DFT results

crystal & case & functional & remark & result \\
\hline
a shorted capacitor of polar (Pca21) Hf0.5Zr0.5O2 (001) between Mo(110) electrodes & 8 cation planes thick, ordered alloy, bcc Mo strained to fit the film, abrupt single-domain model, polarization counted from cubic fluorite, with 1/2 O added for each outermost cation at its top interface, polarized away from the top interface & TASK on r2SCAN+rVV10 geometries & the same calculation in HSE06 missed its lab check & electron barrier (interface that the polarization points away from) 1.73 eV; electron barrier (interface that the polarization points toward) 1.70 eV; hole barrier (interface that the polarization points away from) 3.60 eV; hole barrier (interface that the polarization points toward) 3.63 eV \\
FE KNbO$_{3}$ (tetragonal, P4mm, (001) orientation) contacted on both sides by TiN(001) electrodes shorted together & 17 cation planes thick, ending in KO, rock-salt TiN strained to fit the film, abrupt single-domain model, polarity named as it started & TASK on r2SCAN+rVV10 geometries & the same calculation in HSE06 missed its lab check; the electrode is strained by up to 6.0%; the film lost most of its polarization as it relaxed; carriers spilled into the film in r2SCAN+rVV10, so barriers and fields reflect a pinned band edge, not the interface; rough, as the potential in the film isn't linear & electron barrier (interface that the polarization points away from) -0.46 eV; electron barrier (interface that the polarization points toward) -0.44 eV; hole barrier (interface that the polarization points away from) 2.87 eV; hole barrier (interface that the polarization points toward) 2.85 eV \\
short-circuited Ru(0001)/Pca2_1-Hf$_{0.5}$Zr$_{0.5}$O$_{2}$(111)/Ru(0001) heterostructure & 6 cation planes thick, ordered alloy, hcp Ru strained to fit the film, abrupt single-domain model, polarization counted from cubic fluorite, with Si in place of all the outermost cations at its top interface, polarized away from the top interface & r2SCAN+rVV10 & the same calculation in HSE06 missed its lab check; the film became distorted at an interface & electron barrier (interface that the polarization points away from) 1.70 eV; electron barrier (interface that the polarization points toward) 1.98 eV; hole barrier (interface that the polarization points away from) 2.80 eV; hole barrier (interface that the polarization points toward) 2.52 eV \\
a shorted capacitor of tetragonal (P4mm) BaTiO3 (001) between LaO-ended LaNiO3(001) electrodes & 17 cation planes thick, ending in TiO2, cubic perovskite LaNiO3 strained to fit the film, abrupt single-domain model & PBEsol with a finer k-mesh on r2SCAN+rVV10 geometries & the same calculation in HSE06 missed its lab check; carriers spilled into the film in r2SCAN+rVV10, so barriers and fields reflect a pinned band edge, not the interface & electron barrier (interface that the polarization points away from) 0.40 eV; electron barrier (interface that the polarization points toward) -0.28 eV; hole barrier (interface that the polarization points away from) 1.40 eV; hole barrier (interface that the polarization points toward) 2.08 eV \\
T-phase (P4mm) KNbO$_{3}$ (001) layer between two grounded V (001) contacts & thickness 17 cation planes, terminated by NbO$_{2}$, body-centered cubic vanadium strained to match the ferroelectric, abrupt junctions, single-domain state & PBEsol on r2SCAN+rVV10 geometries & the same calculation in HSE06 missed its lab check; the electrode is strained by up to 5.8%; sensitive to spin; carriers spilled into the film in r2SCAN+rVV10, so barriers and fields reflect a pinned band edge, not the interface & electron barrier (interface that the polarization points away from) 0.34 eV; electron barrier (interface that the polarization points toward) -0.34 eV; hole barrier (interface that the polarization points away from) 1.20 eV; hole barrier (interface that the polarization points toward) 1.89 eV \\
short-circuited thin-film capacitor of (001)-oriented P4mm BaTiO$_{3}$ contacted by the RuO$_{2}$ planes of two SrRuO$_{3}$(001) electrodes & 17 cation planes thick, ending in BaO, cubic perovskite SrRuO3 strained to fit the film, abrupt single-domain model, with Ca in place of all the outermost cations at its top interface, polarized away from the top interface & TASK on r2SCAN+rVV10 geometries & the same calculation in HSE06 missed its lab check; sensitive to spin; a band edge is near the Fermi level in r2SCAN+rVV10, so carriers may spill into the film & electron barrier (interface that the polarization points away from) 1.30 eV; electron barrier (interface that the polarization points toward) 0.42 eV; hole barrier (interface that the polarization points away from) 1.30 eV; hole barrier (interface that the polarization points toward) 2.18 eV \\
short-circuited TiB$_{2}$(0001)/AlN(0001)/TiB$_{2}$(0001) capacitor with a wurtzite film and B-terminated electrodes & ferroelectric: 8 cation layers, single domain, electrodes: AlB$_{2}$-type TiB$_{2}$ strained to the ferroelectric, interfaces: abrupt & RPBE on r2SCAN+rVV10 geometries & the same calculation in HSE06 missed its lab check & electron barrier (interface that the polarization points away from) 1.71 eV; electron barrier (interface that the polarization points toward) 2.90 eV; hole barrier (interface that the polarization points away from) 2.66 eV; hole barrier (interface that the polarization points toward) 1.47 eV \\
short-circuited SrRuO$_{3}$(001)/wurtzite Al$_{0.67}$Sc$_{0.33}$N(0001)/SrRuO$_{3}$(001) capacitor with RuO$_{2}$-terminated electrodes & 8 cation planes thick, ordered alloy with zigzag chains of the rarer cation, cubic perovskite SrRuO3 strained to fit the film, single domain & spin-polarized r2SCAN+rVV10 on geometries relaxed without spin & the same calculation in HSE06 missed its lab check; the electrode is strained by up to 6.2%; an electrode reconstructed; an interface reacted; a band edge is near the Fermi level in r2SCAN+rVV10, so carriers may spill into the film & electron barrier (interface that the polarization points away from) 2.79 eV; electron barrier (interface that the polarization points toward) 1.41 eV; hole barrier (interface that the polarization points away from) 0.05 eV; hole barrier (interface that the polarization points toward) 1.42 eV \\
T-phase (P4mm) BaTiO$_{3}$ (001) layer between two grounded Pt (001) contacts & 17 cation planes thick, ending in BaO, fcc Pt strained to fit the film, abrupt single-domain model & r2SCAN+rVV10 & the same calculation in HSE06 missed its lab check & electron barrier (interface that the polarization points away from) 0.60 eV; electron barrier (interface that the polarization points toward) 1.06 eV; hole barrier (interface that the polarization points away from) 1.63 eV; hole barrier (interface that the polarization points toward) 1.18 eV \\
a shorted capacitor of polar (Pca21) HfO2 (001) between Ti(0001) electrodes & 8 cation planes thick, hcp Ti strained to fit the film, abrupt single-domain model, polarization counted from cubic fluorite & HSE06 band edges on the r2SCAN+rVV10 line-up & this method missed its lab check & electron barrier (interface that the polarization points away from) 1.55 eV; electron barrier (interface that the polarization points toward) 1.21 eV; hole barrier (interface that the polarization points away from) 4.57 eV; hole barrier (interface that the polarization points toward) 4.92 eV \\
shorted MIM capacitor with a wurtzite Al$_{0.67}$Sc$_{0.33}$N(0001) dielectric and Pt(111) electrodes & 8 cation planes thick, ordered alloy with zigzag chains of the rarer cation, fcc Pt strained to fit the film, abrupt single-domain model, with Si in place of all the outermost cations at its top interface, polarized toward the top interface & PBEsol on r2SCAN+rVV10 geometries & the same calculation in HSE06 missed its lab check; an electrode reconstructed & electron barrier (interface that the polarization points away from) 1.40 eV; electron barrier (interface that the polarization points toward) 2.09 eV; hole barrier (interface that the polarization points away from) 1.34 eV; hole barrier (interface that the polarization points toward) 0.65 eV \\
short-circuited W(110)/Pca2_1-Hf$_{0.5}$Zr$_{0.5}$O$_{2}$(001)/W(110) heterostructure & 8 cation layers thick, ordered alloy under -2% biaxial strain, bcc W strained to match the film, abrupt interfaces, single domain, polarization relative to cubic fluorite & PBEsol with a finer k-mesh on r2SCAN+rVV10 geometries & the same calculation in HSE06 missed its lab check & electron barrier (interface that the polarization points away from) 1.41 eV; electron barrier (interface that the polarization points toward) 1.59 eV; hole barrier (interface that the polarization points away from) 2.62 eV; hole barrier (interface that the polarization points toward) 2.45 eV \\
shorted MIM capacitor with a wurtzite Al$_{0.67}$Sc$_{0.33}$N(0001) dielectric and Al(111) electrodes & 8 cation planes thick, ordered alloy with zigzag chains of the rarer cation, fcc Al strained to fit the film, abrupt single-domain model, with 2/3 N added for each outermost cation at its top interface, polarized away from the top interface & TASK on r2SCAN+rVV10 geometries & the same calculation in HSE06 missed its lab check; an electrode reconstructed & electron barrier (interface that the polarization points away from) 1.32 eV; electron barrier (interface that the polarization points toward) 1.44 eV; hole barrier (interface that the polarization points away from) 2.61 eV; hole barrier (interface that the polarization points toward) 2.49 eV \\
shorted capacitor of monoclinic (P21/c) Hf0.5Zr0.5O2 (001) between Si-ended CoSi2(001) electrodes & 8 cation planes thick, ordered alloy, clamped to the polar phase's lattice, twofold axis a along the polar phase's long axis, fluorite-type CoSi2 strained to fit the film, abrupt single-domain model & PBEsol on r2SCAN+rVV10 geometries & the same calculation in HSE06 missed its lab check; the electrode is strained by up to 5.1% & electron barrier (mean of both interfaces) 0.56 eV; hole barrier (mean of both interfaces) 3.24 eV \\
T-phase (P4mm) PbTiO$_{3}$ (001) layer between two grounded Pt (001) contacts & 16 cation planes thick, ending in TiO2 below and PbO above, fcc Pt strained to fit the film, abrupt single-domain model, polarized away from the top interface & PBEsol with a finer k-mesh on r2SCAN+rVV10 geometries & the same calculation in HSE06 missed its lab check; a band edge is near the Fermi level in r2SCAN+rVV10, so carriers may spill into the film & electron barrier (interface that the polarization points away from) 0.98 eV; electron barrier (interface that the polarization points toward) -0.01 eV; hole barrier (interface that the polarization points away from) 0.67 eV; hole barrier (interface that the polarization points toward) 1.66 eV \\
short-circuited Ti(0001)/Pca2_1-ZrO$_{2}$(001)/Ti(0001) heterostructure & 8 cation layers thick, hcp Ti strained to match the film, abrupt interfaces, single domain, polarization relative to cubic fluorite & spin-polarized r2SCAN+rVV10 on geometries relaxed without spin & the same calculation in HSE06 missed its lab check; the film became distorted at an interface & electron barrier (interface that the polarization points away from) 0.66 eV; electron barrier (interface that the polarization points toward) 0.59 eV; hole barrier (interface that the polarization points away from) 3.73 eV; hole barrier (interface that the polarization points toward) 3.80 eV \\
a shorted capacitor of tetragonal (P4mm) KNbO3 (001) between Pt(001) electrodes & 17 cation planes thick, ending in KO, fcc Pt strained to fit the film, abrupt single-domain model & HSE06 band edges on the r2SCAN+rVV10 line-up & this method missed its lab check & electron barrier (interface that the polarization points away from) 1.50 eV; electron barrier (interface that the polarization points toward) 0.63 eV; hole barrier (interface that the polarization points away from) 1.40 eV; hole barrier (interface that the polarization points toward) 2.27 eV \\
a shorted capacitor of tetragonal (P4mm) PbTiO3 (001) between RuO2-ended SrRuO3(001) electrodes & 17 cation planes thick, ending in PbO, cubic perovskite SrRuO3 strained to fit the film, abrupt single-domain model & TASK on r2SCAN+rVV10 geometries & the same calculation in HSE06 missed its lab check; a band edge is near the Fermi level in r2SCAN+rVV10, so carriers may spill into the film & electron barrier (interface that the polarization points away from) 1.64 eV; electron barrier (interface that the polarization points toward) 0.14 eV; hole barrier (interface that the polarization points away from) 0.86 eV; hole barrier (interface that the polarization points toward) 2.36 eV \\
short-circuited ZrN(111)/Al$_{0.75}$Sc$_{0.25}$N(0001)/ZrN(111) capacitor with a wurtzite film and Zr-terminated electrodes & 8 cation planes in the film, cation-ordered with zigzag chains of the minority species, lattice mismatch taken up by straining the rock-salt ZrN, sharp-interface monodomain model & r2SCAN+rVV10 & the same calculation in HSE06 missed its lab check; a band edge is near the Fermi level in r2SCAN+rVV10, so carriers may spill into the film & electron barrier (interface that the polarization points away from) 0.26 eV; electron barrier (interface that the polarization points toward) 1.47 eV; hole barrier (interface that the polarization points away from) 3.98 eV; hole barrier (interface that the polarization points toward) 2.77 eV \\
a shorted capacitor of wurtzite Al0.67Sc0.33N (0001) between Al-ended RuAl(001) electrodes & 8 cation planes thick, ordered alloy with zigzag chains of the rarer cation, CsCl-type RuAl strained to fit the film, abrupt single-domain model & PBEsol with a finer k-mesh on r2SCAN+rVV10 geometries & the same calculation in HSE06 missed its lab check; the electrode is strained by up to 5.5% & electron barrier (interface that the polarization points away from) 0.55 eV; electron barrier (interface that the polarization points toward) 0.61 eV; hole barrier (interface that the polarization points away from) 2.27 eV; hole barrier (interface that the polarization points toward) 2.20 eV \\
a shorted capacitor of tetragonal (P4mm) KNbO3 (001) between Co-ended CoAl(001) electrodes & 17 cation planes thick, ending in NbO2, CsCl-type CoAl strained to fit the film, abrupt single-domain model & PBEsol with a finer k-mesh on r2SCAN+rVV10 geometries & the same calculation in HSE06 missed its lab check; sensitive to the k-mesh; carriers spilled into the film in r2SCAN+rVV10, so barriers and fields reflect a pinned band edge, not the interface & electron barrier (interface that the polarization points away from) 0.30 eV; electron barrier (interface that the polarization points toward) -0.25 eV; hole barrier (interface that the polarization points away from) 1.24 eV; hole barrier (interface that the polarization points toward) 1.80 eV \\
T-phase (P4mm) BaTiO$_{3}$ (001) layer between two grounded Ag (001) contacts & 17 cation planes thick, ending in TiO2, fcc Ag strained to fit the film, abrupt single-domain model & HSE06 band edges on the r2SCAN+rVV10 line-up & this method missed its lab check; sensitive to the k-mesh; sensitive to spin; carriers spilled into the film in r2SCAN+rVV10, so barriers and fields reflect a pinned band edge, not the interface & electron barrier (interface that the polarization points away from) 0.20 eV; electron barrier (interface that the polarization points toward) 0.15 eV; hole barrier (interface that the polarization points away from) 3.10 eV; hole barrier (interface that the polarization points toward) 3.15 eV \\
short-circuited Mo(110)/Pca2_1-ZrO$_{2}$(001)/Mo(110) heterostructure & 8-cation-plane slab, molybdenum in the bcc structure strained in plane to fit the ferroelectric, abrupt interfaces, no domain walls, polarization taken relative to the cubic CaF2-type phase & PBEsol on r2SCAN+rVV10 geometries & the same calculation in HSE06 missed its lab check & electron barrier (interface that the polarization points away from) 1.24 eV; electron barrier (interface that the polarization points toward) 1.06 eV; hole barrier (interface that the polarization points away from) 2.60 eV; hole barrier (interface that the polarization points toward) 2.79 eV \\
a shorted capacitor of polar (Pca21) Hf0.5Zr0.5O2 (001) between Ti-ended TiN(111) electrodes & 8 cation planes thick, ordered alloy, rock-salt TiN strained to fit the film, abrupt single-domain model, polarization counted from cubic fluorite, with 1/6 O added for each outermost cation at its top interface, polarized away from the top interface & r2SCAN+rVV10 & the same calculation in HSE06 missed its lab check; the film became distorted at an interface & electron barrier (interface that the polarization points away from) 0.80 eV; electron barrier (interface that the polarization points toward) 0.52 eV; hole barrier (interface that the polarization points away from) 3.79 eV; hole barrier (interface that the polarization points toward) 4.06 eV \\